Computed values

Crystal & Space group & System & Theory & Remark & Result \\
\hline
Cs2Au2HfSe4 & C222 & - & r2SCAN meta-GGA & - & directional harmonic mean hole mass ⟨1/m$_{h}$*⟩⁻¹ 0.670 mₑ; shear modulus (VRH average) 15.08 GPa; Young's modulus (Voigt–Reuss–Hill average) 38.20 GPa; Poisson's ratio ν$_{H}$ in the Hill approximation 0.267; longitudinal sound speed in the polycrystalline material 2.632 km s⁻¹ \\
cubic Ba$_{3}$SnO$_{5}$ & P$\bar{4}$3m & on the lattice of Ba3GeO5 & MS2 & doubtful & directional harmonic mean hole mass ⟨1/m$_{h}$*⟩⁻¹ 1.017 mₑ \\
RbHg2GaTe4 & I222 & on the lattice of RbHg2InTe4 & DFT-LDA & doubtful & directional harmonic mean hole mass ⟨1/m$_{h}$*⟩⁻¹ 0.665 mₑ \\
TiCl2 & Fmm2 & -0.5% biaxial strain in the (010) plane & r²SCAN+D3(BJ) & doubtful & directional harmonic mean hole mass ⟨1/m$_{h}$*⟩⁻¹ 0.881 mₑ \\
Ga4Al4Te3SeS4 & P3m1 & -4.5% uniaxial strain along [11-20], other dimensions held & r²SCAN+D3(BJ) & doubtful & directional harmonic mean hole mass ⟨1/m$_{h}$*⟩⁻¹ 0.275 mₑ \\
montroydite (HgO) & Pnma & +1.5% uniaxial strain along [100], other dimensions held & PBEsol+D3(BJ) & doubtful: it relaxed to a cell whose proportions differ from the given one's by over 8% & directional harmonic mean hole mass ⟨1/m$_{h}$*⟩⁻¹ 1.628 mₑ; energy relative to the unstrained structure 1.471 meV per atom; longitudinal stress in uniaxial tension (+) or compression (−) 2.096 GPa \\
triclinic C$_{10}$H$_{18}$Br$_{2}$N$_{4}$Se$_{2}$Sn & P$\bar{1}$ & - & rVV10 & doubtful & directional harmonic mean hole mass ⟨1/m$_{h}$*⟩⁻¹ 2.546 mₑ \\
orthorhombic CaZn$_{2}$O$_{3}$ & Immm & on the lattice of SrZn2O3 & DFT-LDA & - & directional harmonic mean hole mass ⟨1/m$_{h}$*⟩⁻¹ 1.115 mₑ \\
rhombohedral InTlF$_{6}$ & R$\bar{3}$ & - & N12-SX & doubtful & directional harmonic mean hole mass ⟨1/m$_{h}$*⟩⁻¹ 1.242 mₑ \\
trigonal ordered Ga$_{0.875}$Al$_{0.125}$S & P3m1 & - & vdW-DF2 & - & directional harmonic mean hole mass ⟨1/m$_{h}$*⟩⁻¹ 0.441 mₑ \\
tetragonal AuTaF$_{6}$ & P4$_{2}$/mcm & - & r2SCAN meta-GGA & doubtful & directional harmonic mean hole mass ⟨1/m$_{h}$*⟩⁻¹ 2.427 mₑ \\
CaZrO3 & R-3c & - & N12 & - & directional harmonic mean hole mass ⟨1/m$_{h}$*⟩⁻¹ 0.803 mₑ \\
orthorhombic Cs$_{2}$Te$_{3}$ & Cmc2$_{1}$ & +1% uniaxial strain along [100] & DFT (PBEsol) & - & directional harmonic mean hole mass ⟨1/m$_{h}$*⟩⁻¹ 0.708 mₑ; energy relative to the unstrained structure 0.316 meV per atom; longitudinal stress in uniaxial tension (+) or compression (−) 0.236 GPa \\
C18H10Cl2O2S2 & P-1 & -1.2% uniaxial strain along [100] & LAK & doubtful & directional harmonic mean hole mass ⟨1/m$_{h}$*⟩⁻¹ 7.755 mₑ \\
triclinic C$_{12}$H$_{14}$N$_{4}$O$_{6}$Zn & P$\bar{1}$ & at 1 GPa & rVV10 & doubtful & directional harmonic mean hole mass ⟨1/m$_{h}$*⟩⁻¹ 2.798 mₑ \\
La2ScInO6 & P21/c & at 3 GPa & HSE06 hybrid DFT & doubtful & directional harmonic mean hole mass ⟨1/m$_{h}$*⟩⁻¹ 1.197 mₑ \\